Calculated properties

Pt2AgCu [Fm-3m] was studied in DFT-PBEsol, where its energy of formation equals 0.11 eV/atom.
Rb2TeBrF6 [Fm-3m] was studied in DFT-r2SCAN, where its energy of formation equals -2.19 eV/atom.